Formula & System & Functional & Remark & Mean hop length along the easiest endless path [Å] \\
\hline
additional F atom in a-Ta$_{50}$C$_{25}$N$_{25}$ & averaged over cells & r2SCAN on a learned potential's geometries & an unconverged hop may be higher; a learned potential made the glass & 1.3 \\
additional N atom in a-Ta$_{50}$Si$_{20}$N$_{30}$ & averaged over cells & r2SCAN on a learned potential's geometries & exchange with the host's own atoms wasn't searched, and may be easier; a learned potential made the glass & 1.5 \\